First-principles data

amorphous InGaZnO$_{4}$ (a-InGaZnO$_{4}$), In atom (bonded to 6 O; 2.98 Å from the defect) at an O vacancy holding two H (charge +2; as one H on metal and a hydroxyl; the missing O was bonded to 1 In, 1 Ga and 1 Zn; nearest metals Zn at 1.9 Å, Ga at 2.0 Å, In at 2.5 Å, Ga at 2.7 Å and Ga at 3.1 Å) | LAK on r2SCAN geometries (remark: such values missed their lab check, which had only other elements; a learned potential made the glass; the sign means little, as η is near 1) | ¹¹⁵In NQCC (C_Q) -168 MHz